A hydrogen-for-nitrogen substitution in rock-salt HfN in Fm-3m, cubic (substitution level 1/16) was studied in DFT-PBE, where its mean density of states in a window of roughly ±0.4 eV centred on EF equals 0.291 states/eV per atom.

Cl3 P1 Sc2 in P4/mmm, tetragonal was studied in PET-MAD-S 1.6 (machine-learned potential), where its G_VRH equals 42.81 GPa, its isotropic Young's modulus in the Voigt–Reuss–Hill (VRH) scheme equals 106.0 GPa, its elastic stiffness coefficient c11 equals 152.4 GPa, its elastic stiffness coefficient c12 equals 27.39 GPa, its elastic stiffness coefficient c13 equals 11.85 GPa and its elastic stiffness coefficient c33 equals 200.3 GPa.

The (0001) surface plane of α-quartz SiO2 in P3_121, trigonal (7.4-Å-thick slab) was studied in DFT (r2SCAN), where its ionisation energy equals 8.82 eV. Experimentally, SiO2 (amorphous) has an ionisation energy of 9.4 eV.

Ag1 Ca1 Ni1 P2 in I-4m2, tetragonal was studied in DFT-PBE, where its mean density of states in a window of roughly ±0.2 eV centred on EF equals 0.261 states/eV per atom.